{"formula": "NaAu3Sn4", "sg": "No. 186", "case": "(11-20) surface plane", "xc": "r2SCAN meta-GGA", "surface energy per unit area [J m-2]": 0.5}
{"formula": "FeGa3N4", "sg": "No. 156", "xc": "r2SCAN meta-GGA", "E(trial's own order) − E(lowest order found, collinear or not) [meV per magnetic atom]": 37.0, "energy gain of noncollinear order at fixed geometry [meV per magnetic atom]": 51.7, "relative spin angle θ for the closest neighbors that are not collinear [deg]": 120, "energy lowering from the most stable collinear to a non-collinear spin structure [meV per magnetic atom]": 37.0, "noncoplanar stabilization energy relative to the most stable coplanar or collinear spin configuration [meV per magnetic atom]": 0.0, "EFM − E_min (minimum over collinear and non-collinear orders) [meV per magnetic atom]": 548}
{"formula": "ordered In0.25Ga0.75N", "sg": "No. 186", "xc": "r2SCAN meta-GGA", "mean atomic volume [Å^3/atom]": 12}
{"formula": "Sr3AuPO2", "sg": "No. 194", "xc": "r2SCAN meta-GGA", "enthalpy of formation [eV per atom]": -2.0}